First-principles data

The reaction [C5H7O2]* + Ru(tmm)(CO)3 → [C5H7O2]Ru(tmm)(CO)2* + CO (Ru(tmm)(CO)3 = tricarbonyl(trimethylenemethane)ruthenium) at a full inhibitor layer of acetylacetone (enol) (bound by Hacac + OH* → C5H7O2* + H2O; 2.8 per nm²), less one molecule per cell, on OH-covered wurtzite CoO(0001) (5.7 bridging OH/nm²) as a model for the native oxide on Co (A = 1.40 nm², P = 10 Pa) was studied in transition-state theory on HSE06-D3(BJ)//r2SCAN+rVV10 (remark: not checked against measurements; a higher saddle may lie on the way; with estimated vibrations), where its log10 k_fwd (k_fwd in s⁻¹, adsorbed reactant) at 250 °C equals -12.9.

SrAg2Ge2 (strontium silver germanide) (I4/mmm) was studied in RPBE (remark: not checked against measurements), where its (ρ₀λ)_a, constant mean free path equals 20.1 ×10⁻¹⁶ Ω m², its ρ₀λ product along c (constant mean free path approximation) equals 11.1 ×10⁻¹⁶ Ω m² and its (ρ₀λ)_avg, average over transport directions, constant mean free path equals 15.8 ×10⁻¹⁶ Ω m².

A random atom in amorphous In-Ga-Zn oxide (In:Ga:Zn = 10:1:1) (defect-free) was studied in HSE06 ΔSCF on r2SCAN geometries (remark: not checked against measurements; a learned potential made the glass), where its average In 3d binding energy shift of 8 sites with respect to the In average in the defect-free film equals 0.05 eV, its lowest In 3d core-level shift among 8 sites, relative to the mean In 3d binding energy of the defect-free film equals -0.15 eV, its maximum ΔE_B(In 3d) over 8 sites, referenced to the mean for In in the defect-free film equals 0.32 eV, its dispersion (1 s.d.) of indium 3d core-level shifts among 8 sites equals 0.18 eV, its site-averaged In 3d CLS in 5-fold oxygen coordination (4 sites, site BE minus mean In BE in the defect-free film) equals 0.14 eV and its site-averaged In 3d CLS in 6-fold oxygen coordination (4 sites, site BE minus mean In BE in the defect-free film) equals -0.03 eV.

Within LAK, intermetallic Ni5Ga3Sn2 (Cmcm) (after r2SCAN structural relaxation, unit cell with a < c < b) is found to have a G/A (ballistic) across (001) of 0.441 ×10¹⁵ S/m², a G/A (ballistic) across (100) of 0.690 ×10¹⁵ S/m², a G/A (ballistic) across (010) of 0.495 ×10¹⁵ S/m², a G/A (ballistic) across (110) of 0.693 ×10¹⁵ S/m², a G/A (ballistic) across (101) of 0.682 ×10¹⁵ S/m² and a G/A (ballistic) across (011) of 0.483 ×10¹⁵ S/m².

(001) surface of hydroxylated monoclinic HfO2, 7.6 bridging OH groups per nm², following adsorption of 5.7 HF per nm² (in-plane supercell area: 1.05 nm2) was studied in r2SCAN+rVV10 (remark: a rebuilt layer, which a real surface needn't reach), where its shift of the vacuum level from the unmodified surface, relative to the potential deep in the slab equals -0.28 eV.

A hydroxyl's H at interstitial H (charge +1) in amorphous oxide with a metal composition of In:Ga:Zn = 1:1:4 was studied in HSE06 on r2SCAN geometries (remark: such values missed their lab check, which had only other elements; a learned potential made the glass; some sites include a lasting rearrangement of the glass), where its unsigned quadrupolar coupling C_Q of the ²H nucleus, average of 15 sites equals 0.227 MHz, its minimum magnitude of the ²H quadrupolar coupling constant C_Q over 15 sites equals 0.165 MHz, its ²H nuclear quadrupole coupling constant C_Q (absolute value, maximum over 15 sites) equals 0.298 MHz, its SD (1σ) of abs(C_Q) for ²H over 15 sites equals 0.039 MHz, its mean magnitude of the ²H quadrupolar coupling constant C_Q over the 3 sites whose O is bonded to 1 Ga and 2 Zn equals 0.204 MHz and its mean magnitude of the ²H quadrupolar coupling constant C_Q over the 4 sites whose O is bonded to 1 In and 2 Zn equals 0.227 MHz.

Within transition-state theory on r2SCAN+rVV10, the reaction Mo(C6H6)2 → Mo(C6H6)* + C6H6 on a-Si3N4 with 4.3 NH2/nm² and 4.3 NH/nm² (A = 1.16 nm², P = 10 Pa) (remark: this method missed its lab check on sticking probabilities; a lower path may exist; a structure isn't fully relaxed; its edge-sharing tetrahedra may be unusually reactive; one patch of a glass that a learned potential made; the saddle may be that of another motion; the slab has a lower form) is found to have a log10 of the reactive sticking coefficient at 250 °C of -17.4.

Within optB86b-vdW on r2SCAN geometries, W on the Ni site in nickel monoaluminide (Pm-3m) (chemical-potential range limited by precipitation of the pure elements or by vacancies forming spontaneously, without other compounds as competing phases) (remark: not checked against measurements) is found to have a heat of solution of bulk tungsten at the Ni-rich limit of 2.58 eV and a heat of solution of bulk tungsten at the Al-rich limit of 1.52 eV.